{"formula": "CdCu₂Se₄Si (010) surface", "sg": "Pmn2₁", "xc": "r²SCAN", "ionization potential [eV]": 5.1}
{"formula": "In₂LiPSe₂", "sg": "Cc", "xc": "HSE", "calculated band gap [eV]": 2.0}
{"formula": "ordered HgI₁.₇₅Br₀.₂₅", "sg": "P1̄", "xc": "r2SCAN+rVV10", "bulk modulus [GPa]": 15}
{"formula": "Tl₂Y (100) surface", "sg": "Cmmm", "case": "slab: large", "xc": "BEEF-vdW, on RPBE's structures", "adsorption energy of O by BEEF-vdW [eV]": -2.43}
{"formula": "Cu₆Pt₅", "sg": "P1", "xc": "r²SCAN", "density [g/cm³]": 15.29, "energy above competing phases [meV/atom]": 45, "cohesive energy [eV/atom]": 4.84, "states at Fermi level [per eV per atom]": 0.58}
{"formula": "Ba₉Ca₁₇O₂₇Pd", "sg": "P3m1", "xc": "GGA-PBEsol", "remark": "the magnetic order is undecided", "largest atomic moment [μB]": 1.10, "magnetisation [T]": 0.03, "lead of parallel spins over the best other order [meV per magnetic atom]": 0.0}
{"formula": "ordered Al₂CSe₀.₅S₀.₅", "sg": "I4̄", "case": "manganese dopant on an aluminum site", "xc": "the study of a defect in HSE06 (with r2SCAN's lattice and size correction)", "defect's donor level by HSE06, below the conduction-band bottom [eV]": 1.71, "defect's acceptor level by HSE06, above the valence-band top [eV]": 1.35, "defect's deepest level by HSE06, from the nearer band edge [eV]": 0.94}
{"formula": "Ba₃O₄Zn (010) surface", "sg": "Pnma", "case": "on: cation", "xc": "r²SCAN", "adsorption energy of CO on a metal or metalloid ion [eV]": -0.27}
{"formula": "HP3-S₂Si", "xc": "a fit to the RPA's screening (on r2SCAN's bands)", "inverse range of the screening [Å⁻¹]": 1.22}
{"formula": "O₄STe (111̄) surface", "sg": "Cc", "xc": "r²SCAN", "surface energy [J/m²]": 0.4}
{"formula": "Bi16Ni7TiO48", "sg": "C2/m", "xc": "r2SCAN+U", "remark": "the magnetic order is undecided", "largest atomic moment [μB]": 1.70, "magnetisation [T]": 0.03, "size of the spin polarisation at Fermi level [%]": 1, "lead of parallel spins over the best other order [meV per magnetic atom]": -12}
{"formula": "As₄BeCdSn₂", "sg": "I4̄2m", "xc": "r²SCAN", "volume [Å³ per atom]": 25}
{"formula": "AlBrTe", "sg": "Pnma", "xc": "r2SCAN+rVV10", "density [g/cm³]": 4.00, "cohesive energy [eV/atom]": 3.44}
{"formula": "CdGe₂Sc₂", "sg": "P4/mbm", "xc": "r²SCAN", "energy of formation [eV per atom]": -0.7}
{"formula": "NaO₃Pa", "sg": "Pm3̄m", "xc": "DD-r2SCANH with spin-orbit coupling", "calculated band gap [eV]": 5.2}
{"formula": "Ruddlesden-Popper Fe₂O₆Sr₃ (100) surface", "xc": "r2SCAN+U", "surface energy [J/m²]": 1.0}